tetragonal Ni2WSe4 (nickel tungsten selenide) in I-42m, at T = 300 K by r²SCAN+rVV10 -> frequency below which heat is carried in 100 nm grains (50%) 45 cm-1, frequency below which heat is carried in 100 nm grains (90%) 116 cm-1
BaPd2S4 in P21/m, at 300 K by DFT (r2SCAN) -> frequency below which heat is carried in 100 nm grains (50%) 50 cm-1, frequency below which heat is carried in 100 nm grains (90%) 166 cm-1
MgCdTe2 in Cm, at 300 K by r²SCAN+rVV10 -> frequency below which heat is carried in 100 nm grains (50%) 34 cm-1, frequency below which heat is carried in 100 nm grains (90%) 80 cm-1
orthorhombic silver antimony sulfide (AgSbS2) in Pnma, at T = 300 K by r²SCAN+rVV10 -> frequency below which heat is carried in 100 nm grains (50%) 33 cm-1, frequency below which heat is carried in 100 nm grains (90%) 163 cm-1
rhombohedral Ba2La2ZnW2O12 in R-3, at T = 300 K by DFT (r2SCAN) -> frequency below which heat is carried in 100 nm grains (50%) 53 cm-1, frequency below which heat is carried in 100 nm grains (90%) 277 cm-1
tetragonal ScGeMoO6 in P4_2nm, at T = 300 K by r²SCAN+U -> frequency below which heat is carried in 100 nm grains (50%) 119 cm-1, frequency below which heat is carried in 100 nm grains (90%) 282 cm-1
tetragonal Zn2SiTe4 in I-42m, at T = 300 K by r²SCAN+rVV10 -> frequency below which heat is carried in 100 nm grains (50%) 39 cm-1, frequency below which heat is carried in 100 nm grains (90%) 75 cm-1
trigonal InSnSe (indium tin selenide) in P-3m1, at T = 600 K by r²SCAN+rVV10 -> frequency below which heat is carried in 100 nm grains (50%) 43 cm-1, frequency below which heat is carried in 100 nm grains (90%) 71 cm-1
monoclinic Cs2La2PaSe6 (cesium lanthanum protactinium selenide) in C2/m, at T = 300 K by r²SCAN+rVV10 -> frequency below which heat is carried in 100 nm grains (50%) 41 cm-1, frequency below which heat is carried in 100 nm grains (90%) 117 cm-1
orthorhombic lithium peroxide (Li2O2) in Pnma, at T = 300 K by DFT (r2SCAN) -> frequency below which heat is carried in 100 nm grains (50%) 148 cm-1, frequency below which heat is carried in 100 nm grains (90%) 278 cm-1
tetragonal MgNi2O4 (magnesium nickel oxide) in I4_1/amd, at T = 600 K by r²SCAN+U -> frequency below which heat is carried in 100 nm grains (50%) 114 cm-1, frequency below which heat is carried in 100 nm grains (90%) 355 cm-1
tetragonal CuAuAl2Te4 (copper gold aluminum telluride) in I-4, at T = 300 K by r²SCAN+rVV10 -> frequency below which heat is carried in 100 nm grains (50%) 50 cm-1, frequency below which heat is carried in 100 nm grains (90%) 98 cm-1
monoclinic W(PO4)F in C2/c, at T = 300 K by r²SCAN+U -> frequency below which heat is carried in 100 nm grains (50%) 69 cm-1, frequency below which heat is carried in 100 nm grains (90%) 276 cm-1
Ba6PtTi5O18 in P3m1, at 300 K by DFT (r2SCAN) -> frequency below which heat is carried in 100 nm grains (50%) 63 cm-1, frequency below which heat is carried in 100 nm grains (90%) 212 cm-1
monoclinic Pb2TeO5 in C2/c, at T = 300 K by DFT (r2SCAN) -> frequency below which heat is carried in 100 nm grains (50%) 73 cm-1, frequency below which heat is carried in 100 nm grains (90%) 436 cm-1
TiVF6 in R-3, at 300 K by r²SCAN+U -> frequency below which heat is carried in 100 nm grains (50%) 99 cm-1, frequency below which heat is carried in 100 nm grains (90%) 333 cm-1
ilmenite-type LiNbO3 in R-3, at 300 K by DFT (r2SCAN) -> frequency below which heat is carried in 100 nm grains (50%) 86 cm-1, frequency below which heat is carried in 100 nm grains (90%) 350 cm-1
monoclinic Ca2ScTaO6 (calcium scandium tantalum oxide) in P2_1/m, at T = 300 K by DFT (r2SCAN) -> frequency below which heat is carried in 100 nm grains (50%) 88 cm-1, frequency below which heat is carried in 100 nm grains (90%) 331 cm-1
Zn2Mn3O8 in P63mc, at 600 K by r²SCAN+U -> frequency below which heat is carried in 100 nm grains (50%) 85 cm-1, frequency below which heat is carried in 100 nm grains (90%) 280 cm-1
orthorhombic calcium diselenite (CaSe2O5) in Pbcn, at T = 300 K by DFT (r2SCAN) -> frequency below which heat is carried in 100 nm grains (50%) 49 cm-1, frequency below which heat is carried in 100 nm grains (90%) 271 cm-1
triclinic Ba3Si2B6O16 in P-1, at T = 600 K by DFT (r2SCAN) -> frequency below which heat is carried in 100 nm grains (50%) 81 cm-1, frequency below which heat is carried in 100 nm grains (90%) 524 cm-1
monoclinic Sm2NiMnO6 (samarium nickel manganese oxide) in P2_1/c, at T = 300 K by r²SCAN+U -> frequency below which heat is carried in 100 nm grains (50%) 73 cm-1, frequency below which heat is carried in 100 nm grains (90%) 230 cm-1
monoclinic magnesium tetraphosphide (MgP4) in P2_1/c, at T = 300 K by DFT (r2SCAN) -> frequency below which heat is carried in 100 nm grains (50%) 95 cm-1, frequency below which heat is carried in 100 nm grains (90%) 235 cm-1
rhombohedral copper germanate (CuGeO3) in R-3, at T = 600 K by DFT (r2SCAN) -> frequency below which heat is carried in 100 nm grains (50%) 51 cm-1, frequency below which heat is carried in 100 nm grains (90%) 241 cm-1
tetragonal BaGd2PdO5 (barium gadolinium palladium oxide) in P4/mbm, at T = 600 K by DFT (r2SCAN) -> frequency below which heat is carried in 100 nm grains (50%) 77 cm-1, frequency below which heat is carried in 100 nm grains (90%) 382 cm-1
tetragonal Sr2CaBiN (strontium calcium bismuth nitride) in P4/mmm, at T = 300 K by r²SCAN+rVV10 -> frequency below which heat is carried in 100 nm grains (50%) 87 cm-1, frequency below which heat is carried in 100 nm grains (90%) 315 cm-1
orthorhombic RbTbZnTe3 (rubidium terbium zinc telluride) in Cmcm, at T = 300 K by r²SCAN+rVV10 -> frequency below which heat is carried in 100 nm grains (50%) 36 cm-1, frequency below which heat is carried in 100 nm grains (90%) 89 cm-1
orthorhombic Cd3TeS2 in Fdd2, at T = 300 K by r²SCAN+rVV10 -> frequency below which heat is carried in 100 nm grains (50%) 30 cm-1, frequency below which heat is carried in 100 nm grains (90%) 90 cm-1
monoclinic Ni3VO4(AsO4) in C2/m, at T = 600 K by r²SCAN+U -> frequency below which heat is carried in 100 nm grains (50%) 85 cm-1, frequency below which heat is carried in 100 nm grains (90%) 185 cm-1
LaAlO3 in Imma, at 300 K by DFT (r2SCAN) -> frequency below which heat is carried in 100 nm grains (50%) 237 cm-1, frequency below which heat is carried in 100 nm grains (90%) 476 cm-1
MnHfO4 in P2/c, at 300 K by r²SCAN+U -> frequency below which heat is carried in 100 nm grains (50%) 114 cm-1, frequency below which heat is carried in 100 nm grains (90%) 396 cm-1
orthorhombic CuPtGaO4 (copper platinum gallium oxide) in Imma, at T = 600 K by DFT (r2SCAN) -> frequency below which heat is carried in 100 nm grains (50%) 65 cm-1, frequency below which heat is carried in 100 nm grains (90%) 335 cm-1